| Compound | Case | Theory | Remark | Result |
|---|---|---|---|---|
| elementary step CH3CH* + O* → CH2CH* + OH* on Ir(100) | - | harmonic transition-state theory on rev-vdW-DF2 | this method missed its lab check on barriers | log10 of the site-normalized forward rate constant in s⁻¹ at unit coverages, 200 °C 4.4; log10 of the site-normalized forward rate constant in s⁻¹ at unit coverages, 300 °C 5.8; log10 of the site-normalized forward rate constant in s⁻¹ at unit coverages, 400 °C 6.8; log10(k_rev/s⁻¹) at 300 °C, per site at unit coverages 1.2 |
| reaction Si2H6* → 2 SiH3* on Si-terminated CoSi2(111) precovered with 2.7 (Cp) per nm² | slab cell with a surface area of 1.49 nm² | harmonic transition-state theory on r²SCAN+rVV10//rev-vdW-DF2 | the same calculation in rev-vdW-DF2 missed its lab check on clean surfaces' barriers; the barrier may be far too high, as the path may not begin at the reactant's lowest pose; the layer rearranges into a higher form than its reference, and a lower one may exist; the search may have missed a lower arrangement of the layer | log10 k_f(200 °C) in s⁻¹ -10.3; log10 k_f(300 °C) in s⁻¹ -6.6; log10 k_f(400 °C) in s⁻¹ -3.9; log10(k_rev/s⁻¹) at 300 °C, per site at unit coverages -10.6; log10 of the reactive sticking coefficient at 300 °C, neglecting site blocking by the layer -18.8 |
| cleavage of H from cyclo[CH2CH2CH2CH2CH2CH2CH2CH2]*, yielding cyclo[CH2CH2CH2CH2CH2CH2CH2CH]* and H*, on the (101) facet of Al/Cu-terminated θ-CuAl2 | - | harmonic transition-state theory on rev-vdW-DF2 | this method missed its lab check on barriers | log10 k_f(200 °C) in s⁻¹ -2.4; log10 k_f(300 °C) in s⁻¹ 0.2; log10 k_f(400 °C) in s⁻¹ 2.0; log10(k_rev/s⁻¹) at 300 °C, per site at unit coverages 1.5; reactive sticking coefficient at 300 °C (log10) -12.1 |
| reaction SiH3CH3* → CH3* + SiH3* on Si-terminated TaSi2(10-12) precovered with 7.9 CH3 per nm² | slab cell with a surface area of 1.53 nm² | harmonic transition-state theory on RPBE//rev-vdW-DF2 | the surface itself rearranges; the layer rearranges into a lower form than its reference; an adsorbed state may be short-lived; the layer has a lower arrangement that the search missed; the barrier may be too high, as the path starts above the reactants' lowest state; counts from the reactant's rearranged layer; the top may be too high, as its layer is in a higher form than the reactant's; further bonds break past the saddle; the reactant is unbound in this method, so this means little | log10 k_f(200 °C) in s⁻¹ -12.2; log10 k_f(300 °C) in s⁻¹ -7.9; log10 k_f(400 °C) in s⁻¹ -4.8 |